DFT results

CsNa₂P (Pmmn, No. 59); HSE06; electron band mass 0.17 m₀
Mg2HgZnS4 (P3m1); PBEsol; electron band mass 0.17 m₀
KNaCu₂Se₂ (P3̄m1, No. 164); WC (remark: doubtful: the gap is so narrow that the bands may be inverted); electron band mass 0.06 m₀
ZnHgSe₂ (Cm, No. 8); r2SCAN; electron band mass 0.04 m₀
HgZn₂S₂Se (Imm2, No. 44); LDA; electron band mass 0.08 m₀
Sr₅Sb₂OTe (P4/mmm, No. 123); PBEsol; electron band mass 0.21 m₀
Ba₂ScFeO₆ (Fm3̄m, No. 225); LAK (remark: not the ground state); electron band mass 0.63 m₀
HgAl2Se2Te2 (C2); r2SCAN+rVV10 (remark: doubtful); electron band mass 0.21 m₀